DFT results

Q: What does r²SCAN+U give for Be2FeF7 (Cmmm)?
A: The calculated direct band gap is 4.19 eV.

Q: What does r2SCAN give for hexagonal CaGeSi (P6$_3$mc, hexagonal) (without spin polarization)?
A: The formation energy is -0.48 eV atom⁻¹.